Simulation summary

When Hf2TiN2 (hafnium titanium nitride) (R-3m) is calculated with r2SCAN meta-GGA, the V/N is 13 Å³/atom.

We ran PET-OMat-S (machine-learned potential) on ZrMo4VN6 (zirconium molybdenum vanadium nitride) (R3) and found that its G_H is 148.4 GPa, its VRH-averaged elastic modulus E is 383.2 GPa, its C11 is 494.9 GPa, its C12 is 219.9 GPa, its C13 is 196.7 GPa and its C33 is 532.8 GPa.